{"formula": "amorphous InGaZnO4", "case": "O atom (bonded to 3 In and 1 Zn; 2.94 Å from the defect) at interstitial H (charge +1; as a hydroxyl; nearest metals Ga at 2.3 Å, Zn at 2.5 Å, Zn at 2.5 Å, In at 2.6 Å and Zn at 2.7 Å)", "xc": "r²SCAN", "remark": "such values missed their lab check; a learned potential made the glass", "C_Q(¹⁷O) [MHz]": 3.30, "electric field gradient asymmetry parameter": 0.26}
{"formula": "a-InGaZnO (In:Ga:Zn = 1:1:4)", "case": "O atom (bonded to 1 Ga and 3 Zn; 3.05 Å from the defect) at an O vacancy (charge 0; the missing O was bonded to 4 Zn; nearest metals Zn at 1.7 Å, Zn at 1.9 Å, Zn at 1.9 Å, Zn at 3.0 Å and In at 3.4 Å)", "xc": "HSE06 on r²SCAN geometries", "remark": "such values missed their lab check; a learned potential made the glass", "C_Q(¹⁷O) [MHz]": -1.60}
{"formula": "a-InGaZnO (In:Ga:Zn = 3:1:2)", "case": "O atom (bonded to 3 In and 1 Zn; 3.65 Å from the defect) at an O vacancy (charge +2; the missing O was bonded to 3 In and 1 Zn; nearest metals In at 2.4 Å, In at 2.4 Å, In at 2.4 Å, Zn at 2.9 Å and In at 3.2 Å)", "xc": "r²SCAN", "remark": "such values missed their lab check; a learned potential made the glass", "C_Q(¹⁷O) [MHz]": 2.85, "electric field gradient asymmetry parameter": 0.88}